First-principles data

Formula, Symmetry, Method, Calculated smallest direct gap [eV]
ordered AlP0.5Sb0.5, #156, PBE+D3(BJ), 0.288